Calculated properties

Crystal  Case  Theory  Remark  Reduction of the lattice thermal conductivity at 300 K [%]  Added thermal resistivity at 300 K [m K/kW]
3C-silicon carbide  Sb-on-C substitution, defect charge +1, concentration 1e20 cm⁻³, carrier-phonon scattering not included  HSE06 (partly with r²SCAN force constants) + T-matrix and Boltzmann transport  the same calculation in r2SCAN missed its lab check on dopants that give free carriers; the defect's scattering is probably a little low; may not be converged in the phonon mesh  66  3.6